Computed values

[DFT (PBEsol)] ordered Cd0.8Mg0.2S [R3m, No. 160]: elastic modulus C13 = 42.82 GPa, elastic modulus C33 = 94.99 GPa, elastic modulus C44 = 15.32 GPa, ν (Hill average) = 0.367, longitudinal sound speed in the polycrystalline material = 4.400 km/s, aggregate shear-wave velocity VS = 2.018 km/s
[r2SCAN meta-GGA] Pd3CuAg2O6 [P2/m, No. 10]: density of states within about 0.4 eV of the Fermi energy = 0.401 states/eV per atom